Formula  Space group  Functional  Magnetic moment [μ_B/atom]
ordered Sr0.5Ca0.5H2  P2_1/m  DFT (r2SCAN)  0.00